InGaSb2 [P-4m2] (+5.4% shear strain between [110] and [001]) was studied in DFT (r2SCAN) (remark: without LO-TO splitting), where its top zone-centre optical mode equals 213 cm-1.

Within DFT (r2SCAN), LaSc2NO2 [P-3m1] (remark: without LO-TO splitting) is found to have a top zone-centre optical mode of 564 cm-1.